Calculated properties

Compound & System & Theory & Remark & Result \\
\hline
an extra Ag atom in amorphous Ni50Ta50 & relaxed from the largest voids, mean over sites & RPBE on r2SCAN geometries & the same calculation in r2SCAN missed its lab check; a learned potential made the glass; single hops understate the barrier to diffusion & barrier of the easiest single hop 1.70 eV \\
Nb interstitial in a-ZrB$_2$ & atom relaxed after insertion at the largest voids, unweighted mean over sites & r2SCAN & this method missed its lab check; a learned potential made the glass; single hops understate the barrier to diffusion & barrier of the easiest single hop 1.92 eV; solution energy at the easiest hop's saddle (against bulk Nb) 2.14 eV \\